{"compound": "amorphous InGaZnO_x (In/Ga/Zn molar ratio 5/1/3)", "system": "Zn atom (bonded to 4 O; 2.45 Å from the defect) at interstitial H (charge +1; as a hydroxyl; nearest metals Zn at 2.4 Å, Zn at 2.5 Å, Zn at 2.5 Å, In at 2.6 Å and In at 2.7 Å)", "method": "r2SCAN", "remark": "such values missed their lab check; a learned potential made the glass; the structure isn't a minimum in HSE06; includes a lasting rearrangement of the glass", "nuclear quadrupole coupling constant C_Q of ⁶⁷Zn [MHz]": -21.9, "EFG asymmetry parameter η": 0.71}
{"compound": "amorphous InGaZnO4", "system": "O atom (bonded to 1 Ga and 2 Zn; to 1 In, 1 Ga and 2 Zn without the defect; 3.21 Å from the defect) at an O vacancy with one H 3.5 Å away (charge -1; as H on metal; the missing O was bonded to 3 In and 1 Zn; the metals nearest to the vacant site are Zn at 1.5 Å, Zn at 1.7 Å, Zn at 1.8 Å, Zn at 2.4 Å and Zn at 3.2 Å)", "method": "r2SCAN", "remark": "such values missed their lab check; a learned potential made the glass; metals trap two of the electrons, and in HSE06 such forms are almost never as stable as charge +1; includes a lasting rearrangement of the glass", "¹⁷O NMR quadrupolar coupling parameter C_Q [MHz]": -4.06, "EFG asymmetry parameter η": 0.62}
{"compound": "Sb₂Te₃", "space_group": "R3̄m, No. 166", "system": "tetradymite structure, uniaxial tensile stress along [101̄0]", "method": "rev-vdW-DF2", "true stress σ at a tensile strain of 1% [GPa]": 0.51, "true stress σ at a tensile strain of 2.5% [GPa]": 1.23, "true stress σ at a tensile strain of 5% [GPa]": 2.35}
{"compound": "CoAl", "space_group": "Pm-3m", "system": "randomly placed interstitial O atoms, 11.8 per 100 lattice sites, begun with parallel moments", "method": "PBEsol", "remark": "the interstitials may not be on their most stable site; not fully relaxed", "minimum interatomic distance r_min for O-O pairs [angstrom]": 2.33, "smallest separation between any oxygen atom and its nearest aluminum neighbour [angstrom]": 1.76, "smallest separation between any oxygen atom and its nearest cobalt neighbour [angstrom]": 1.84, "minimum interatomic distance r_min for Al-Al pairs [angstrom]": 2.62, "smallest separation between any aluminum atom and its nearest cobalt neighbour [angstrom]": 2.21, "minimum interatomic distance r_min for Co-Co pairs [angstrom]": 2.30}
{"compound": "O replacing a dangling-bond N atom whose back-bonds go to two Ga and one Al, near an interface of Si₃N₄ on polar Al₀.₂₅Ga₀.₇₅N", "system": "1.1 Å into the Al₀.₂₅Ga₀.₇₅N from its (0001̄) nitrogen-face interface with Si₃N₄ (interface 2)", "method": "HSE06", "remark": "one site in one model; shallow levels aren't counted", "thermodynamically stable charge state for all Fermi levels in the Al₀.₂₅Ga₀.₇₅N gap [e]": 0.00}
{"compound": "T-phase (P42/nmc) HfO₂ (101) film with 6 layers of metal ions and vacuum on both sides", "system": "bare slab, In-doped in the central layers, 2 Hf replaced and 1 O removed per 45 Å² cell, indexed to a 3.6 × 3.6 × 5.2 Å cell", "method": "r²SCAN+rVV10", "remark": "not checked against measurements; the doped film is only metastable; the k-mesh can miss a band edge", "higher-vacuum-level-side electron affinity [eV]": 3.09, "calculated energy band gap (counting any surface states) [eV]": 4.07}
{"compound": "diamond-cubic Ge", "space_group": "Fd-3m", "system": "Al on Ge's site next to S on Ge's site, at the measured lattice, charge +1, atom: Ge with 3 Ge at 2.43 to 2.46 Å and 1 Al at 2.45 Å, 2.5 Å from the defect", "method": "HSE06 ΔSCF on r²SCAN geometries", "remark": "such values missed their lab check; one k-point can split like atoms by about 0.3 eV", "Ge 2p binding energy shift with respect to the pristine bulk [eV]": -0.18}
{"compound": "zinc blende InP", "system": "Pd_{In} center, μ_tot(q = 0) = 3 μB, μ_tot(q = -1) = 2 μB", "method": "HISS", "remark": "the spin is unsure", "generalized coordinate change ΔQ, charge states 0/-1 [amu^½ Å]": 2.62, "ΔR_max between charge states 0 and -1 [angstrom]": 0.12}
{"compound": "Ag", "space_group": "Fm3̄m, No. 225", "system": "vacancy-mediated Zn diffusion on the Ag sublattice, path: the lowest for long-range travel", "method": "PBEsol", "remark": "a rival form or path lies close; this method missed its lab check", "migration energy E_m at ΔV/V_0 = -1.5% (hydrostatic) [eV]": 0.606, "migration energy E_m at ΔV/V_0 = +1.5% (hydrostatic) [eV]": 0.558, "E_m at -2% biaxial (111) in-plane strain, most favourable orientation [eV]": 0.574, "E_m at +2% biaxial (111) in-plane strain, most favourable orientation [eV]": 0.517, "E_m under [100] uniaxial stress at -1% strain (most favourable orientation) [eV]": 0.562, "E_m under [100] uniaxial stress at +1% strain (most favourable orientation) [eV]": 0.534}
{"compound": "amorphous InGaZnO_x (In/Ga/Zn molar ratio 1/3/2)", "system": "In atom (with a share of the trapped electrons; neighbours O at 2.11, 2.22, 2.35, 2.45 and 2.49 Å; nearest metal In at 2.74 Å; 5.95 Å from the defect) at interstitial H (charge -1; as a hydroxyl; nearest metals Ga at 2.3 Å, Zn at 2.5 Å, Zn at 3.0 Å, In at 3.2 Å and Zn at 3.4 Å)", "method": "LAK ΔSCF on r²SCAN geometries", "remark": "not checked against measurements; a learned potential made the glass; metals trap two of the electrons, and in HSE06 such forms are almost never as stable as charge +1; without the cell's charged background, about 0.2 eV higher per unit of positive charge", "In 3d BE shift vs. mean In BE of the defect-free film [eV]": -0.77}
{"compound": "hydroxylated α-Al2O3(0001), with 15.3 bridging OH per nm²", "system": "band of the C-C stretch of CH bonded to two C and Hf (mixed with the bend of CH bonded to two C and Hf; the 2nd highest in wavenumber of 4 such; 2 modes per cell) at the reacting site after the step O-H* + Hf(MeCp)2Me(OMe) → O-Hf(MeCp)2(OMe)* + CH4, 1.4 nm² cell", "method": "r²SCAN+rVV10", "remark": "the product may have lower forms", "weight of the assigned motion in the band [%]": 62}
{"compound": "a-In-Ga-O (cation ratio In:Ga = 1:2)", "system": "O atom (bonded to 2 In and 1 Ga; 3.10 Å from the defect) at an O vacancy (charge 0; the missing O was bonded to 1 In and 2 Ga; nearest metals Ga at 1.5 Å, In at 1.5 Å, Ga at 2.5 Å, Ga at 3.3 Å and In at 3.4 Å)", "method": "HSE06 on r²SCAN geometries", "remark": "such values missed their lab check; a learned potential made the glass", "¹⁷O NMR quadrupolar coupling parameter C_Q [MHz]": 5.34}